SiO2 (space group I41/amd), +4.5% biaxial strain in the (100) plane, other dimensions held / revPBE / strain energy per atom 51.38 meV per atom / average in-plane stress (tensile positive) 18.57 GPa
Pb2CGe (space group R3m, No. 160), strained +5.4% in shear between [0001] and [1-100] / LDA (remark: doubtful: it includes the strain energy of another functional's geometry) / strain energy per atom 4.740 meV per atom